First-principles data

Formula & System & Theory & Remark & Initial-state contribution to the In 1s binding energy shift from the average over In atoms in the defect-free film [eV] & Initial-state indium 1s core-electron binding energy minus that of the same atom without the defect [eV] \\
\hline
a-InGaZnO$_4$ (cooling rate 3 K/ps) & In atom (neighbours O at 2.11, 2.14, 2.18 and 2.27 Å; H at 1.76 Å; nearest metal Zn at 2.91 Å; 1.76 Å from the defect) at an O vacancy holding two H (charge 0; as two H on metals; the missing O was bonded to 2 In and 2 Zn; nearest metals In at 2.0 Å, Zn at 2.0 Å, Zn at 2.2 Å, In at 2.7 Å and Ga at 3.3 Å) & r²SCAN & not checked against measurements; a learned potential made the glass; with the core hole its sign may differ & 0.07 & 0.10 \\
amorphous In-Ga oxide (In:Ga = 2:1) & In atom (bonded to 6 O; 3.81 Å from the defect) at an O vacancy (charge +2; the missing O was bonded to 4 In; nearest metals In at 2.2 Å, In at 2.4 Å, In at 2.6 Å, In at 2.7 Å and In at 3.5 Å) & r²SCAN & not checked against measurements; a learned potential made the glass; without the cell's charged background, about 0.2 eV higher per unit of positive charge; with the core hole its sign may differ & 0.04 & 0.25 \\
amorphous In-Zn-O with In:Zn = 5:1 & In atom (bonded to 5 O; 3.78 Å from the defect) at interstitial H (charge +1; as a hydroxyl; nearest metals Zn at 2.3 Å, In at 2.4 Å, In at 2.4 Å, In at 2.6 Å and In at 3.7 Å) & r²SCAN & not checked against measurements; a learned potential made the glass; without the cell's charged background, about 0.2 eV higher per unit of positive charge; with the core hole its sign may differ & 0.18 & 0.15 \\